## wurtzite CoO(0001) with 5.7 bridging OH per nm² (a model of cobalt's native oxide), tetrakis(dimethylamido)hafnium adsorbed on a full inhibitor layer of bis(dimethylamino)dimethylsilane (bound by SiMe2(NMe2)2 + H* → SiC4H12N* + C2H7N; 2.8 per nm²), 1.40 nm² cell
r2SCAN+rVV10 results
d(Hf_mol···H_inh), shortest: 3.24 Å
precursor Hf height relative to the top of the undisturbed layer (highest heavy atom): 3.7 Å
net charge of the adsorbed molecule by Bader charge analysis: 0.01 e

## pristine Ru(0001), (cyclopentadienyl)tris(dimethylamido)hafnium adsorbed on a full inhibitor layer of 1-octanethiol (bound by OctSH → C8H17S* + ½ H2; 5.7 per nm²), 1.57 nm² cell
r2SCAN+rVV10 results
d(Hf_mol···H_inh), shortest: 3.40 Å
precursor Hf height relative to the top of the undisturbed layer (highest heavy atom): 3.9 Å
net charge of the adsorbed molecule by Bader charge analysis: 0.01 e

## a-HfO2 slab with 6.7 surface OH per nm², tetrakis(dimethylamido)hafnium adsorbed on a full inhibitor layer of p-toluidine (bound by toluidine + OH* → C7H8N* + H2O; 4.2 per nm²), less one molecule per cell,, 1.19 nm² cell
r2SCAN+rVV10 results
remark: one patch of a glass that a learned potential made
d(Hf_mol···H_inh), shortest: 3.00 Å
precursor Hf height relative to the top of the undisturbed layer (highest heavy atom): 1.2 Å
net charge of the adsorbed molecule by Bader charge analysis: 0.01 e

## pristine W(110), (cyclopentadienyl)tris(dimethylamido)hafnium adsorbed on a full inhibitor layer of butanethiol (bound by BuSH → C4H9S* + ½ H2; 6.1 per nm²), 1.48 nm² cell
r2SCAN+rVV10 results
d(Hf_mol···H_inh), shortest: 3.34 Å
precursor Hf height relative to the top of the undisturbed layer (highest heavy atom): 4.2 Å
net charge of the adsorbed molecule by Bader charge analysis: 0.01 e

## bare Cu(111), HfI4 adsorbed on a full inhibitor layer of butylphosphonic acid (bound by BuPO3H2 → PC4H10O3* + ½ H2; 5.4 per nm²), less one molecule per cell,, 1.48 nm² cell
r2SCAN+rVV10 results
remark: the reference layer relaxed to a lower form
d(Hf_mol···H_inh), shortest: 3.34 Å
precursor Hf height relative to the top of the undisturbed layer (highest heavy atom): 3.5 Å
net charge of the adsorbed molecule by Bader charge analysis: 0.03 e